We ran r2SCAN on corundum-type indium oxide (space group R-3c, #167) and found that its r2SCAN work of adhesion to Ag(111) is 1.07 J/m², its γ_int with Ag(111) (r2SCAN) is 1.54 J/m² and its wetting ratio W_ad/2γ with Ag(111) (r²SCAN) is 0.59.
When TlY2Ta3O12 (space group P2/c) (partner: Ag(111)) is calculated with r2SCAN, the r2SCAN work of adhesion to Ag(111) is 0.94 J/m², the wetting ratio W_ad/2γ with Ag(111) (r²SCAN) is 0.52 and the γ_int with Ag(111) (r2SCAN) is 0.47 J/m².